| compound | space group | case | method | result |
|---|---|---|---|---|
| Y2GeSnO7 | No. 8 | -1.5% biaxial strain in the (010) plane | PBE | a 6.812 Å; b 9.601 Å; lattice parameter c 5.198 Å; density 4.796 g cm⁻³; mean nearest-neighbor separation 1.920 Å; shortest Ge–X distance (X in the first shell) 1.744 Å |
| MgSn5O6 | No. 99 | +2.4% biaxial strain in the (001) plane | PBE+D3(BJ) | a 3.956 Å; lattice parameter c 13.57 Å; density 5.580 g cm⁻³; mean nearest-neighbor separation 2.204 Å; shortest Sn–X distance (X in the first shell) 2.253 Å; longest Sn–X distance (X = first-shell neighbor) 2.286 Å |